Within BLYP, SnGeSi<sub>2</sub>O<sub>8</sub> (space group P1, #1) is found to have an enthalpy of mixing ΔH<sub>mix</sub> from the P21 end members GeSiO<sub>4</sub> and SnSiO<sub>4</sub> of 4.048 meV/atom.